First-principles data

1. Sm2GeSi (Amm2): r2SCAN formation energy per atom -0.9 eV/atom
2. K2VSbS5 (Pnma): r²SCAN+rVV10 formation energy per atom -1.0 eV/atom
3. NaAg3O4 (Pm-3n): HSE06 formation energy per atom -0.2 eV/atom
4. Tl2Si2O7 (P4_12_12): r2SCAN formation energy per atom -1.9 eV/atom
5. HgB4As4S (I-4): r²SCAN+rVV10 formation energy per atom 0.2 eV/atom
6. Ni4Al2Ti9O25 (P2_1): r²SCAN+U formation energy per atom -2.9 eV/atom
7. MgPd2Pb2 (P-3m1): r2SCAN formation energy per atom -0.4 eV/atom
8. W3ReC4 (P-6m2): r2SCAN formation energy per atom -0.1 eV/atom
9. Zr2Ge2SbTe (P4/nmm): r2SCAN formation energy per atom -0.8 eV/atom
10. CuNiTe (P4/nmm): r2SCAN formation energy per atom -0.1 eV/atom
11. Na3Al(HPO4)(PO4)(OH) (C2/m): r2SCAN formation energy per atom -2.4 eV/atom
12. PtTi4Te8 (P-3m1): r2SCAN formation energy per atom -0.7 eV/atom
13. VMo2Si6 (Immm): OFR2 formation energy per atom -0.4 eV/atom
14. HfB4O8 (C2/c): r2SCAN formation energy per atom -2.8 eV/atom
15. Li6Ca3MgP2N8 (P1): r2SCAN formation energy per atom -1.0 eV/atom
16. Mo4AgB4Sb (P222_1): r2SCAN formation energy per atom -0.4 eV/atom
17. GdIn16VAs6Se36 (P1): r²SCAN+rVV10 formation energy per atom -0.6 eV/atom
18. LiMgCd2ZnAlS6 (P1): r²SCAN+rVV10 formation energy per atom -1.2 eV/atom
19. LiCdTeCl (I2_12_12_1): r²SCAN+rVV10 formation energy per atom -1.1 eV/atom
20. Cu3Fe2IrO6 (C2/m): r2SCAN formation energy per atom -1.0 eV/atom
21. TaW2Pd (P4_2/mmc): r2SCAN formation energy per atom 0.1 eV/atom
22. NiAs-type MgPo (P63/mmc): r²SCAN+rVV10 formation energy per atom -0.7 eV/atom
23. Sr5Rh16O32 (Cm): r2SCAN formation energy per atom -1.3 eV/atom
24. ZnAl3SnP5 (P1): r2SCAN formation energy per atom -0.6 eV/atom